Simulation summary

formula	symmetry	case	method	atomic volume [Å3/atom]
Pu-Ga compound PuGa2	P6/mmm, No. 191	+2.25% (11-20) biaxial strain	r²SCAN	20.7